## VSbO5 in C2/c, neutral O vacancy
r2SCAN+U results
change of the net moment by a vacancy: 0.00 μB

## Ag2CuAsS4 in I-4
DFT (r2SCAN) results
density: 4.77 g/cm³
energy above competing phases: 13 meV/atom
cohesive energy: 3.23 eV/atom

## monoclinic WSi2O6 in C2/c, monoclinic, start: HSE06
G₀W₀@HSE06 results
band gap by G0W0 from HSE06: 3.04 eV
least direct gap within one spin by G0W0 from HSE06: 3.04 eV
splitting of the conduction edge between the spins by G0W0 from HSE06: 0.00 eV
splitting of the valence edge between the spins by G0W0 from HSE06: 0.00 eV

## CuZrTi2S6 in P312
a learned potential, on a structure that the potential relaxed and DFT didn't results
volume by a learned potential, on a structure that it relaxed and DFT didn't: 18.29 Å³ per atom
formation energy by a learned potential, on a structure that it relaxed and DFT didn't: -1.371 eV per atom
energy above rivals by a learned potential, on a structure that it relaxed and DFT didn't: 45 meV per atom

## La2AlP3 in Pnma
hybrid DFT (HSE06) results
theoretical band gap: 0.2 eV

## RuSiAsP in Pnma, (100) surface
DFT (r2SCAN) results
surface energy: 1.4 J/m2

## rhombohedral GaF3 in R-3c, rhombohedral, nonmagnetic calculation
DFT (r2SCAN) results
density: 4.56 g/cm³
cohesive energy: 4.23 eV/atom
measured: GaF3 (R-3c): cohesive energy = 4.35 eV per atom (heats of formation); GaF3 (trigonal, R-3c): density = 4.47 g/cm³ (heated in F2 at 630 C)

## cubic ZrPtGe in F-43m, cubic
DFT (r2SCAN) results
density: 10.15 g/cm³
cohesive energy: 6.21 eV/atom